DFT results

Crystal  Symmetry  System  Theory  Formation energy [eV]
Cd4 Hg2 Se5 Te1  P3m1, #156  neutral H interstitial defect ($\mathrm{H_{i}}$), 48-atom cell, from the pure elements  DFT (PBEsol)  1.22